DFT results

Crystal  System  Method  Remark  Enthalpy at 298 K relative to the separated reactants [kJ/mol]
reactant complex of the gas-phase abstraction Ru(Me-amd)2(CO)2 + OH → Ru(CH3NC(CH2)NCH3)(Me-amd)(CO)2 + H2O  doublet; Me-amd: N,N'-dimethylacetamidinate  r²SCAN-D4//ωB97X-D3(BJ)  not checked against measurements  -51.9